Calculated properties

Ag6 Au1 Mg5 in No. 71 was studied in DFT (r2SCAN), where its field gradient Vzz (Au) equals 2.52 ×10²¹ V/m², its field gradient's asymmetry (Au) equals 0.44, its quadrupole coupling size (Au) equals 33.3 MHz and its highest NQR line (Au) equals 17.2 MHz.

Within DFT (r2SCAN), the 193Ir Mössbauer effect in Ir1 Rh1 Sn1 Zr1 in No. 216 is found to have a quadrupole splitting (Ir) of 0.03 mm/s, a field gradient Vzz (Ir) of 0.22 ×10²¹ V/m² and a field gradient's asymmetry (Ir) of 0.00.

Within r2SCAN+rVV10 shifted to the HSE06 gap, KGdThTe6 in Amm2 is found to have a direct absorption at 589 nm of 14 per μm.

Within r2SCAN + spin-orbit coupling, Al2 Eu1 S2 Se2 in No. 66 is found to have a magnetic anisotropy constant of 0.34 MJ/m³ and a magnetic anisotropy energy of 0.36 meV per magnetic atom.

Within DFT (r2SCAN), La4CoPt in C2/c is found to have a field gradient Vzz (Pt) of 4.25 ×10²¹ V/m² and a field gradient's asymmetry (Pt) of 0.08.

a bilayer with PbBi₂Te₄ on top of In2Se3-oct was studied in HSE06 with a spin-orbit shift, where its calculated lower sheet's gap equals 1.504 eV and its calculated upper sheet's gap equals 0.449 eV.

Holes in CaYCuS3 in Cmcm was studied in HSE06 + spin-orbit coupling, where its Seebeck coefficient at 300 K (doping 1e+18 per cm³) equals 513 μV/K, its Seebeck coefficient at 300 K (doping 1e+19 per cm³) equals 318 μV/K, its Seebeck coefficient at 300 K (doping 1e+20 per cm³) equals 152 μV/K and its Seebeck coefficient at 300 K (doping 1e+21 per cm³) equals 64 μV/K.

The 197Au Mössbauer spectrum of Pd3AuGa in P-1 was studied in DFT (r2SCAN), where its quadrupole splitting (Au) equals 0.88 mm/s, its field gradient Vzz (Au) equals 7.22 ×10²¹ V/m² and its field gradient's asymmetry (Au) equals 0.97.